compound; symmetry; system; expt.; method; remark; result
NiTiSi; P-62m; germanium-for-silicon substitution (GeSi) (next to 3 Ni and 6 Ti), substituted fraction x = 1/9; -; HSE12s; -; density of states within about 0.4 eV of the Fermi level 0.381 states/eV per atom
Cu3Ni; P4/mmm; (110) face, 8.8 Å slab; -; PBEsol; -; density of states within about 0.2 eV of the Fermi level 0.694 states/eV per atom
Rh5Ge3; Pbam; (100) face, 8.1 Å slab; bulk Rh5Ge3 (Pbam): band gap 0 eV (a metal, no gap); HSE06; -; calculated band gap 0.00 eV
AgRbO2; Cmcm; (100) face, 4.6 Å slab; -; r²SCAN+rVV10; -; electron affinity 2.13 eV
AuScBaTe3; P21/m; (010) face, 13.0 Å slab; -; mBEEF; -; ionization energy 4.94 eV
Y6Si2SbTe3; P-1; neutral Y vacancy (next to 3 Si and 3 Te), 36-atom cell, from the pure elements; -; r²SCAN+SOC; doubtful: it includes the strain energy of another functional's geometry; formation energy 4.44 eV
CuBaAs; P213; neutral interstitial oxygen (O_i), pure-element reservoirs, 24-atom supercell; -; HSE06; doubtful: it includes the strain energy of another functional's geometry; formation energy -1.65 eV
Ir3Sc3BGe2; P31m; -; -; r2SCAN; -; density of states within about 0.4 eV of the Fermi level 0.284 states/eV per atom